a Si dangling bond (backed by two Si and one O) with added H near the interface of SiO2 on Si(001) (model 3) (0.8 Å into the Si from interface 2) was studied in r2SCAN (remark: one site in one model; shallow levels aren't counted; a lower structure may be missing), where its charge state of lowest formation energy over the whole Si band gap equals 0.00 e.